DFT results

SiH2(NMe2)2 adsorbed on α-cristobalite SiO2(101) with 2.4 OSiMe3 and 2.4 OH per nm², coverage 0.61 per nm², intact by r2SCAN+rVV10 (remark: distant slab atoms move, so it may depend on the cell's size; one of several forms of this termination) → shortest hydrogen bond donated by surface O-H groups, H···N distance 1.71 Å, maximum change in Si–N bond length upon adsorption 0.036 Å, maximum change in C–N bond length upon adsorption 0.022 Å